First-principles data

We ran r2SCAN on an O interstitial adjacent to a substitutional P impurity at the Si site in β-silicon nitride (space group P63/m) (total magnetic moment 0 μB for q = +1 and 1 μB for q = 0, metastable configuration at q = +1) (remark: it has rearranged away from the named sites; the pair isn't bound at some charges; one charge would lose its carrier to a band; this method missed its lab check) and found that its E(+/0) - E_VBM is -0.32 eV and its E_CBM - E(+/0) is 5.31 eV.
When Be on Si's site next to interstitial F in 4H-SiC (space group P63mc) (in its lowest form at each charge) is calculated with r2SCAN (remark: not checked against measurements), the E(0/-) - E_VBM is 0.77 eV, the pressure coefficient of the (0/-1) transition level relative to the valence band maximum is -5 meV/GPa and the pressure coefficient of the (0/-1) transition level relative to the conduction band, as depth below the CBM is 7 meV/GPa.
We ran r2SCAN on a substitutional Ta impurity at the Hf site adjacent to a substitutional La impurity at the Hf site in baddeleyite-type hafnia (lowest-energy structure taken separately for each charge) (remark: its two charges lie on unlike sites or axes; not checked against measurements) and found that its E(+/0) - E_VBM is 0.02 eV, its pressure coefficient of the (+1/0) transition level relative to the valence band maximum is 0 meV/GPa and its pressure coefficient of the (+1/0) transition level relative to the conduction band, as depth below the CBM is 6 meV/GPa.
We ran HSE06 on a P monovacancy in 3C-gallium(III) phosphide (spin state with total moment 0 μB for defect charge +3 and 1 μB for defect charge +2) (remark: one charge is never the lowest (negative U)) and found that its E(3+/2+) - E_VBM is 0.26 eV and its E_CBM - E(3+/2+) is 2.00 eV.
When a substitutional Fe impurity at the Ga site adjacent to a substitutional Cl impurity at the O site in β-gallium(III) oxide (lowest-energy structure taken separately for each charge) is calculated with r2SCAN (remark: not checked against measurements), the E(+/0) - E_VBM is 2.45 eV, the pressure coefficient of the (+1/0) transition level relative to the valence band maximum is 13 meV/GPa and the pressure coefficient of the (+1/0) transition level relative to the conduction band, as depth below the CBM is 32 meV/GPa.
When an O self-interstitial adjacent to an O self-interstitial in IGZO (space group P2/m) (ordered-cation model, N↑ − N↓ equivalent to 1 μB at q = -1 and 0 μB at q = -2) is calculated with r2SCAN (remark: one charge is never the lowest (negative U); the pair isn't bound at some charges; this method missed its lab check), the E(-/2-) - E_VBM is 1.24 eV and the E_CBM - E(-/2-) is 0.55 eV.
We ran r²SCAN+rVV10 with HSE06 band edges on a C interstitial in rhombohedral bismuth(III) selenide (space group R-3m) (remark: a lower state may be missing; spin-orbit coupling matters here, and is left out; a charge may not be stable; this method missed its lab check) and found that its E(4+/3+) - E_VBM is 0.41 eV, its E_CBM - E(4+/3+) is 0.39 eV, its E(3+/2+) - E_VBM is 0.42 eV, its E_CBM - E(3+/2+) is 0.39 eV, its E(2+/+) - E_VBM is 0.44 eV and its E_CBM - E(2+/+) is 0.37 eV.
When a vacancy of Cd next to interstitial H in zinc-blende CdTe (space group F-43m) (in its lowest form at each charge) is calculated with DD-r²SCAN (remark: not checked against measurements), the E(+/-) - E_VBM is 0.30 eV, the pressure coefficient of the (+1/-1) transition level relative to the valence band maximum is -85 meV/GPa and the pressure coefficient of the (+1/-1) transition level relative to the conduction band, as depth below the CBM is 168 meV/GPa.
We ran HSE06 on a Pt interstitial in LiNbO3-type lithium tantalate (remark: a lower state may be missing; spin-orbit coupling matters here, and is left out; less sure for a partly filled d or f shell; a charge may not be stable; an unsure finite-size correction; the carriers may be the host's own; the host's gap is unsure; the guest may have taken a host atom's site; this method missed its lab check) and found that its E(6+/5+) - E_VBM is 0.30 eV and its E_CBM - E(6+/5+) is 5.13 eV.
When sp²-bonded amorphous BN with a single Al interstitial (average of the lowest-energy sites of the cells) is calculated with r²SCAN+rVV10 on r²SCAN geometries (remark: not checked against measurements; the glass is a bond-switching model; charge or spin leaves the guest in some cells; an electronic state is unsure; a charge between them is left out, as it didn't stay on the guest; inside a band), the E(3+/+) - E_VBM is -0.83 eV.
We ran dielectric-dependent range-separated hybrid r²SCAN on S adatom on freestanding monolayer 1T-PtSe2 (remark: such values missed their lab check) and found that its E(0/-) - E_VBM is 2.65 eV, its E_CBM - E(0/-) is -0.17 eV and its absolute (0/-1) transition level (vacuum level = 0) is -3.80 eV.
We ran G0W0@r²SCAN + r²SCAN relaxation energies on an Au interstitial in ceria (cerium dioxide) (remark: a lower state may be missing; spin-orbit coupling matters here, and is left out; less sure for a partly filled d or f shell; r2SCAN misplaces the host's 4f levels; the host's gap may be too narrow; not converged with the cell's size; not checked against measurements) and found that its E(3+/+) - E_VBM is 1.48 eV.
We ran HSE06 on Re on Hf's site in HfZrO4 (space group P-1) (an ordered alloy) (remark: spin-orbit coupling matters here, and is left out; less sure for a partly filled d or f shell; the host's gap may be too narrow) and found that its E(0/-) - E_VBM is 4.62 eV, its E_CBM - E(0/-) is 0.83 eV, its E(-/3-) - E_VBM is 5.03 eV and its E_CBM - E(-/3-) is 0.42 eV.
When Mo-site Ga in free-standing 2H-MoTe2 single layer is calculated with rev-vdW-DF2 (remark: such values missed their lab check), the E(+/0) - E_VBM is 0.04 eV, the E_CBM - E(+/0) is 1.07 eV, the absolute (+1/0) transition level (vacuum level = 0) is -5.04 eV, the E(0/-) - E_VBM is 0.60 eV, the E_CBM - E(0/-) is 0.51 eV and the absolute (0/-1) transition level (vacuum level = 0) is -4.48 eV.
When Sb adatom on a freestanding GaSe monolayer is calculated with r²SCAN+rVV10 (remark: the same atoms are lower as another defect; such values missed their lab check), the E(0/-) - E_VBM is 2.53 eV, the E_CBM - E(0/-) is 0.06 eV and the absolute (0/-1) transition level (vacuum level = 0) is -3.55 eV.
We ran DD-r²SCAN on a H interstitial adjacent to a substitutional Mn impurity at the Ga site in alpha-gallium(III) nitride (lowest-energy structure taken separately for each charge) (remark: the pair may not be bound; not checked against measurements) and found that its E(2+/+) - E_VBM is 0.39 eV, its pressure coefficient of the (+2/+1) transition level relative to the valence band maximum is -1 meV/GPa and its pressure coefficient of the (+2/+1) transition level relative to the conduction band, as depth below the CBM is 38 meV/GPa.
When Ga on Mg's site next to a vacancy of Mg in MgO (space group Fm-3m) (in its lowest form at each charge) is calculated with DD-r²SCAN (remark: not checked against measurements), the E(+/0) - E_VBM is 1.53 eV, the pressure coefficient of the (+1/0) transition level relative to the valence band maximum is -7 meV/GPa and the pressure coefficient of the (+1/0) transition level relative to the conduction band, as depth below the CBM is 71 meV/GPa.
When a substitutional Se impurity at the O site in PZO (space group Pbam) (site 4f (2 Zr neighbours, ⟨d⟩ = 2.05 Å)) is calculated with G0W0@r²SCAN + r²SCAN relaxation energies (remark: an unsure finite-size correction; a lower state may be missing; the host's gap is unsure; not converged with the cell's size; not checked against measurements), the E(6+/0) - E_VBM is 1.12 eV.
When Hg on Ti's site in rutile TiO2 (space group P42/mnm) (net spin 0 μB at charge 0 and 1 μB at charge -1, in a metastable form at charge -1) is calculated with HSE06 (remark: one charge is never the lowest (negative U); depends on the cell's size), the E(0/-) - E_VBM is 3.17 eV and the E_CBM - E(0/-) is 0.25 eV.
When a substitutional Ge impurity at the Al site in α-aluminum oxide (spin state with total moment 0 μB for defect charge +1 and 1 μB for defect charge 0) is calculated with HSE06 (remark: one charge is never the lowest (negative U)), the E(+/0) - E_VBM is 5.95 eV and the E_CBM - E(+/0) is 2.16 eV.
When Si-for-Sn substitution in suspended single-layer SnSe with puckered (phosphorene-like) structure is calculated with r²SCAN+rVV10 + SOC (remark: an unsure charge correction; such values missed their lab check), the E(2+/0) - E_VBM is 0.10 eV, the E_CBM - E(2+/0) is 1.20 eV and the absolute (+2/0) transition level (vacuum level = 0) is -4.54 eV.
We ran PBEsol on r²SCAN geometries on interstitial Rh in amorphous HfAl2O5 (average of the lowest-energy sites of the cells) (remark: not checked against measurements; a learned potential made the glass) and found that its E(3+/2+) - E_VBM is 1.20 eV, its E(2+/+) - E_VBM is 1.24 eV and its E(+/-) - E_VBM is 2.55 eV.
When a substitutional K impurity at the Mg site in ordered Mg0.25Zn0.75Se (space group P-43m) (ordered phase of the alloy) is calculated with DD-RSH-CAM (remark: this method missed its lab check), the E(+/-) - E_VBM is 0.96 eV and the E_CBM - E(+/-) is 2.42 eV.
When Al_S defect in a free-standing 1T-HfS2 monolayer is calculated with r²SCAN+rVV10 + SOC (remark: a shallow level, mostly set by the cell's size; depends on the cell's size; such values missed their lab check), the E(+/0) - E_VBM is 1.25 eV, the E_CBM - E(+/0) is 0.31 eV and the absolute (+1/0) transition level (vacuum level = 0) is -5.39 eV.
We ran r²SCAN with HSE06 band edges on Br on O's site in WO3 (space group P21/c) (on the 4e site with 2 W neighbours at a mean 1.97 Å) (remark: a charge may not be stable; an unsure finite-size correction; the host's gap is unsure; this method missed its lab check) and found that its E(5+/3+) - E_VBM is 1.13 eV and its E_CBM - E(5+/3+) is 1.97 eV.
We ran DD-r²SCAN on N on the O site adjacent to a substitutional Al impurity at the Si site in sinoite (disilicon dinitride oxide) (lowest-energy structure taken separately for each charge) (remark: the pair may not be bound; not checked against measurements) and found that its E(0/-) - E_VBM is 2.36 eV, its pressure coefficient of the (0/-1) transition level relative to the valence band maximum is 6 meV/GPa and its pressure coefficient of the (0/-1) transition level relative to the conduction band, as depth below the CBM is 57 meV/GPa.
When an As interstitial in ordered In0.5Al0.5P (space group P-4m2) is calculated with HSE06 (remark: a lower state may be missing; a charge may not be stable; this method missed its lab check), the E(3+/+) - E_VBM is 0.03 eV and the E_CBM - E(3+/+) is 2.24 eV.
We ran HSE06 on a substitutional Au impurity at the Sc site in ordered Sc0.125Al0.875N (space group Cm) (ordered phase of the alloy) (remark: spin-orbit coupling matters here, and is left out; less sure for a partly filled d or f shell; the host's gap may be too narrow) and found that its E(+/0) - E_VBM is 1.47 eV, its E_CBM - E(+/0) is 3.87 eV, its E(0/-) - E_VBM is 2.27 eV, its E_CBM - E(0/-) is 3.08 eV, its E(-/2-) - E_VBM is 2.80 eV and its E_CBM - E(-/2-) is 2.55 eV.
We ran HSE06 + a hydrogenic model with r²SCAN's band mass on a substitutional Y impurity at the Zn site in ordered Mg0.125Zn0.875Se (space group F-43m) (atomically ordered alloy, substitution at the 4b Wyckoff site, 4 neighbouring Se atoms, average site–Se distance 2.47 Å) (remark: the host's gap may be too narrow; this method missed its lab check) and found that its E(+/0) - E_VBM is 2.47 eV and its E_CBM - E(+/0) is 0.02 eV.
We ran DD-RSH-CAM on a substitutional Al impurity at the Ti site in tetragonal BTO (remark: the perfect host is probably unstable at 0 K; this method missed its lab check) and found that its E(+/-) - E_VBM is 1.33 eV and its E_CBM - E(+/-) is 2.99 eV.
We ran DD-RSH-CAM on a substitutional Mn impurity at the In site in ordered In0.25Al0.75P (space group P-43m) (ordered phase of the alloy) (remark: less sure for a partly filled d or f shell; a charge may not be stable; this method missed its lab check) and found that its E(+/0) - E_VBM is 0.21 eV, its E_CBM - E(+/0) is 2.33 eV, its E(0/-) - E_VBM is 0.41 eV and its E_CBM - E(0/-) is 2.14 eV.
When a substitutional C impurity at the O site in A-type lanthana (total magnetic moment 1 μB for q = +1 and 2 μB for q = 0, metastable configuration at q = +1) is calculated with r2SCAN (remark: one charge is never the lowest (negative U); a lower electronic state was found; this method missed its lab check), the E(+/0) - E_VBM is 1.20 eV and the E_CBM - E(+/0) is 3.02 eV.